V_O–2H complex near the HfO2/Si(001) interface, located 6.5 Å into the amorphous HfO2 film from interface 1, the upper (001) silicon surface
functional: r²SCAN
remark: one site in one model; a lower structure may be missing; not checked against measurements
binding energy (positive if bound) relative to 2 separate atoms of interstitial H 6.9 Å into the amorphous HfO2 (Fermi level at the VBM of Si): 0.05 eV
binding energy (positive if bound) relative to 2 separate atoms of interstitial H 6.9 Å into the amorphous HfO2 (Fermi level at mid-gap of Si): 0.81 eV